Au3Ni4In2 [C2/m], +1% biaxial strain in the (001) plane; DFT-PBEsol; volume per atom: 14.7 Å3/atom
In2Al4P3Sb3 [P3m1]; DFT-PBEsol; volume per atom: 26.3 Å3/atom